DFT results

With LAK on r²SCAN geometries, we obtain for an O atom (bonded to 3 In; 3.98 Å from the defect) at interstitial H (charge -1; as H on metal; nearest metals Ga at 1.6 Å, In at 2.7 Å, Ga at 2.7 Å, Ga at 2.9 Å and Zn at 2.9 Å) in amorphous InGaZnO4 of low density (5.24 g/cm³) (remark: such values missed their lab check; a learned potential made the glass; usually not the lowest form at this charge) a quadrupole coupling C_Q of ¹⁷O of 4.59 MHz.